DFT results

Rb2AuI (P4/mmm), in the Rb2AuBr lattice / HSE / calculated electronic band gap 1.80 eV